Simulation summary

Compound	Space group	Case	Method	Remark	Result
LaF3(0001)	-	reaction La* + 3 F* + Hacnac(g) → La vacancy + LaF2(acnac)(g) + HF(g) (acnac = 4-iminopent-2-en-2-olate) at a top La atom (originally bonded to 9 F), 1.33 nm² cell	rev-vdW-DF2//r2SCAN+rVV10	r2SCAN+rVV10 missed its lab check on which materials etch	ΔE_overall per atom removed 5.38 eV
tetragonal P42/nmc phase of HfO2 with 12.5% of its cations replaced by Ce atoms clustered on adjacent sites	-	Hf28Ce4O64 periodic cell, no epitaxial constraint, relaxed lattice	LDA	the same calculation in r2SCAN+rVV10 missed its lab check; the tetragonal cell is distorted, and is tetragonal only on average	energy difference from the polar Pca2_1 phase, E − E(Pca2_1) 38.5 meV per formula unit
the reaction Al(dmap)I2* → Al(dmap)I* + I* on Al-terminated θ-CuAl2(001)	-	dmap: 1-dimethylamino-2-propoxide	harmonic transition-state theory on optB88-vdW//rev-vdW-DF2	the same calculation in rev-vdW-DF2 missed its lab check on barriers	log10 of the forward rate coefficient in s⁻¹ at 200 °C 11.9; log10 of the forward rate coefficient in s⁻¹ at 300 °C 12.0; log10 of the forward rate coefficient in s⁻¹ at 400 °C 12.0; log10(k_rev/s⁻¹) at 300 °C, per site at unit coverages 12.0; log10 γ at 300 °C, γ = reaction probability per gas-surface collision 0.0
loss of neutral OH from SiCl2(OH)⁻ to form SiCl2⁻ in the gas phase	-	-	ωB97M-V//ωB97X-D3(BJ)	not checked against measurements	energy change on dissociation at 0 K 5.00 eV
cubic magnesium oxide (MgO)	Fm-3m	P interstitial migration, path: the lowest for long-range travel, charge -1	PBEsol	not checked against measurements	E_mig 1.13 eV; ΔV_m (> 0 if the migration barrier rises under compression) 2.8 Å^3; minimum ∂E_m/∂ε_biax over orientations, (001) plane, tensile strain positive -149 meV/%; maximum ∂E_m/∂ε_biax over orientations, (001) plane, tensile strain positive 18 meV/%; smallest signed change in migration barrier per unit tensile strain over all orientations, uniaxial stress along [110] -167 meV/%; max. dE_m/dε over orientations (uniaxial stress ∥ [110], tensile ε > 0) 27 meV/%
α-cristobalite SiO2(101) with 4.9 single silanols per nm²	-	band of the bend of OH bonded to Si (mixed with the rock of CH3 bonded to C; the highest in wavenumber of 3 such; one mode per cell) at the reacting site after the step O-H* + Mo(NtBu)2(NMe2)2 → O-Mo(NtBu)2(NMe2)* + HNMe2, 1.6 nm² cell	r2SCAN+rVV10	the product may have lower forms	relative contribution of the named vibration to the band 37 %
gas-phase dissociative ionization e⁻ + SeMe(iPr) → SeMe + iPr⁺ + 2 e⁻	-	-	PBE0-D3(BJ)//ωB97X-D3(BJ)	not checked against measurements	thermochemical threshold at 0 K 9.80 eV
an N vacancy in a stack of amorphous Al2O3 between TiN(001) electrodes	-	in the electrode's outer plane at interface 1, at a site bonded to 1 Al + 5 Ti, 8.6×10¹³ per cm²	PBEsol	one site in one model; not checked against measurements	formation energy at the metal gate Fermi level, chemical potential from N2 molecules 3.41 eV
H2 on Ir(111) with 6.8 preadsorbed I atoms per nm²	-	periodic surface cell of 1.03 square nanometres	r2SCAN+rVV10//rev-vdW-DF2	the same calculation in rev-vdW-DF2 missed its lab check on clean surfaces; an adsorbed state may be short-lived	energy of adsorption (negative = exothermic) -0.05 eV; change in adsorption energy relative to the clean surface (positive = weaker binding) 0.01 eV
the gas-phase dissociative ionization e⁻ + ScHCl2 → ScCl2 + H⁺ + 2 e⁻	-	-	CCSD(T)//ωB97X-D3(BJ)	not checked against measurements	thermochemical threshold at 0 K 16.87 eV
reaction HCl* → Cl* + H* on Co/Si-terminated CoSi(100) precovered with 8.5 Cl per nm²	-	periodic surface cell of 1.17 square nanometres	harmonic transition-state theory on rev-vdW-DF2	this method missed its lab check on clean surfaces' barriers; the surface itself rearranges; the layer rearranges into a higher form than its reference, and a lower one may exist	log10(k_rev/s⁻¹) at 300 °C, per site at unit coverages 10.2
ion-pair production in the gas phase (e + CrO2 → CrO⁺ + O⁻ + e)	-	-	CCSD(T)//ωB97X-D3(BJ)	not checked against measurements; some of this molecule's thresholds have a large triples correction; spin-contaminated	thermochemical threshold at 0 K 12.30 eV
bare monoclinic WO3(001)	-	surface O atom (bonded to 2 W; 1.8 Å below the surface's top heavy atom; one of 8 alike)	r2SCAN ΔSCF on r2SCAN+rVV10 geometries	its lab check passed, but had no case like this	O 1s XPS binding energy on the vacuum scale with single-line experimental calibration 537.05 eV; O 1s binding energy shift relative to the substrate peak 0.11 eV; O 1s core-level shift excluding final-state screening, relative to the same line of the substrate -0.10 eV; final-state contribution to the O 1s core-level shift relative to the substrate peak 0.21 eV
otherwise H-covered Ge(001)-2×1	-	reaction Ge2H6(g) → GeH3* + GeH3* (dissociative adsorption; GeH3 goes to the Sn atom and GeH3 to the Ge atom) at the two atoms of one dimer (bare Ge and bare Sn), 2.56 nm² cell	RPBE//r2SCAN+rVV10	not checked against measurements; other bonds change too; the product isn't quite the equation's	ΔE_rxn from the separated reactants to the product 0.31 eV
the gas-phase reaction Si(CH3)2(N(CH3)2)2 + Si(NH2)(OSiH3)3 → Si(CH3)2(N(CH3)2)(NHSi(OSiH3)3) + HN(CH3)2	-	second reactant: a molecular model of an amino group on oxide; surface modeled: silicon oxynitride	r2SCAN-D4//ωB97X-D3(BJ)	not checked against measurements	reaction enthalpy ΔH_r (298 K) -27.4 kJ mol⁻¹
heavily doped GaAs (F-43m) with 3.7% substitution of Ga by Mg ([Mg] = 8.1×10²⁰ cm⁻³)	-	periodically doped with neutral impurities, r2SCAN cell parameters from before doping, excluding SOC	LAK on r2SCAN geometries	not checked against measurements	depth of the Fermi level below the VBM (pristine host, same hole density, compensating jellium) 0.246 eV